NaAgMgI4 (space group Imma) was studied in r²SCAN+rVV10, where its mean Bader charge (Na) equals 0.85 e, its mean Bader charge (Ag) equals 0.37 e, its mean Bader charge (Mg) equals 1.68 e and its mean Bader charge (I) equals -0.72 e.
Cu2Au8Sn (space group Cmmm) was studied in r²SCAN, where its mean Bader charge (Cu) equals 0.35 e, its mean Bader charge (Au) equals -0.21 e and its mean Bader charge (Sn) equals 0.96 e.
CsTl (space group Fddd) was studied in r²SCAN, where its mean Bader charge (Cs) equals 0.64 e and its mean Bader charge (Tl) equals -0.64 e.
Within r²SCAN+U, SrNiO3 (space group P63mc) is found to have a mean Bader charge (Sr) of 1.67 e, a mean Bader charge (Ni) of 1.48 e and a mean Bader charge (O) of -1.05 e.
BaCaSe2 (space group P4/nmm) was studied in r²SCAN+rVV10, where its mean Bader charge (Ba) equals 1.41 e, its mean Bader charge (Ca) equals 1.53 e and its mean Bader charge (Se) equals -1.47 e.
YSc2Sn (space group Cmcm) was studied in r²SCAN, where its mean Bader charge (Y) equals 1.55 e and its mean Bader charge (Sn) equals -2.40 e.
Within r²SCAN, MoFe2Rh5 (space group I4/mmm) is found to have a mean Bader charge (Mo) of 1.04 e, a mean Bader charge (Fe) of 0.60 e and a mean Bader charge (Rh) of -0.45 e.
Within r²SCAN, LaHS (space group P63/mmc) is found to have a mean Bader charge (La) of 1.89 e, a mean Bader charge (H) of -0.60 e and a mean Bader charge (S) of -1.29 e.
Hf3CuAl3Ge2 (space group P-62m) was studied in r²SCAN, where its mean Bader charge (Hf) equals 1.33 e, its mean Bader charge (Cu) equals -2.78 e, its mean Bader charge (Al) equals 1.17 e and its mean Bader charge (Ge) equals -2.36 e.
Within r²SCAN+rVV10, C13H20O5 (space group P21) is found to have a mean Bader charge (C) of 0.39 e, a mean Bader charge (H) of 0.03 e and a mean Bader charge (O) of -1.15 e.
LaPtSi (space group I41md) was studied in r²SCAN, where its mean Bader charge (La) equals 1.64 e, its mean Bader charge (Pt) equals -1.66 e and its mean Bader charge (Si) equals 0.02 e.
PtAu2Zn3 (space group C2/c) was studied in r²SCAN, where its mean Bader charge (Pt) equals -0.76 e, its mean Bader charge (Au) equals -0.50 e and its mean Bader charge (Zn) equals 0.59 e.
IrAsP (space group P21/c) was studied in r²SCAN, where its mean Bader charge (Ir) equals -0.18 e, its mean Bader charge (As) equals 0.19 e and its mean Bader charge (P) equals -0.01 e.
Within r²SCAN+rVV10, Sr6Ag2NS (space group P21/c) is found to have a mean Bader charge (Sr) of 1.27 e, a mean Bader charge (Ag) of -1.98 e, a mean Bader charge (N) of -2.06 e and a mean Bader charge (S) of -1.62 e.
Hf2Ru3In (space group P4/mmm) was studied in r²SCAN, where its mean Bader charge (Hf) equals 1.60 e, its mean Bader charge (Ru) equals -1.22 e and its mean Bader charge (In) equals 0.47 e.
C6H22B10Ge2 (space group P2/c) was studied in r²SCAN+rVV10, where its mean Bader charge (Ge) equals 1.17 e, its mean Bader charge (B) equals 0.84 e, its mean Bader charge (C) equals -0.87 e and its mean Bader charge (H) equals -0.25 e.
Within r²SCAN, Ti2AgGa (space group P4/mmm) is found to have a mean Bader charge (Ti) of 1.05 e, a mean Bader charge (Ag) of -1.00 e and a mean Bader charge (Ga) of -1.10 e.
Within r²SCAN, Sc5Sn2Ge2 (space group Cmce) is found to have a mean Bader charge (Sc) of 1.49 e, a mean Bader charge (Sn) of -1.76 e and a mean Bader charge (Ge) of -1.96 e.
Within r²SCAN+rVV10, Ba2Au2P (space group C2/m) is found to have a mean Bader charge (Ba) of 1.33 e, a mean Bader charge (Au) of -0.83 e and a mean Bader charge (P) of -0.99 e.
Within r²SCAN, Ca2Rh5Ga4 (space group Fmmm) is found to have a mean Bader charge (Ca) of 1.45 e, a mean Bader charge (Rh) of -0.82 e and a mean Bader charge (Ga) of 0.30 e.
Within r²SCAN+rVV10, CsAgScCl5 (space group C2/c) is found to have a mean Bader charge (Cs) of 0.88 e, a mean Bader charge (Ag) of 0.62 e, a mean Bader charge (Sc) of 2.02 e and a mean Bader charge (Cl) of -0.70 e.
C13H20BNO2 (space group P-1) was studied in r²SCAN+rVV10, where its mean Bader charge (C) equals 0.06 e, its mean Bader charge (H) equals 0.04 e, its mean Bader charge (B) equals 2.26 e, its mean Bader charge (O) equals -1.34 e and its mean Bader charge (N) equals -1.26 e.
Y4Rh5In (space group P4/mmm) was studied in r²SCAN, where its mean Bader charge (Y) equals 1.61 e, its mean Bader charge (Rh) equals -1.39 e and its mean Bader charge (In) equals 0.52 e.
Sc2CrAuC (space group P4/mmm) was studied in r²SCAN, where its mean Bader charge (Sc) equals 1.68 e, its mean Bader charge (Cr) equals 0.69 e, its mean Bader charge (Au) equals -1.98 e and its mean Bader charge (C) equals -2.07 e.